Computed values

r2SCAN meta-GGA gives Bi2Ca2O7 (Fd-3m) (partner: SrTiO3(001), face: (1 0 0)) a work of adhesion to SrTiO3(001) by r2SCAN of 1.43 J/m².